Crystal & Space group & Functional & net magnetic moment μ [μ_B/atom] \\
\hline
FeCrF$_6$ & R$\bar{3}$, No. 148 & r2SCAN+U & 0.25 \\
Fe$_3$Cl$_8$ & P1, No. 1 & r2SCAN & 0.55 \\